Task: estimate the r2SCAN result for NbWAl6 (space group P4/mmm).
Answer: calculated electronic band gap 0.00 eV